PET-MAD-S 1.6 (machine-learned potential) predicts that tetragonal Pd1 Ta8 (space group I4/mmm) has a bulk modulus B0 of 158 GPa.